formula; space group; case; theory; remark; ΔE_sub [eV]
CdZnSeTe; I212121; Bi substituting for Se (site 2 of 2), 1 in 8; LDA; doubtful: it includes the strain energy of another functional's geometry; 2.10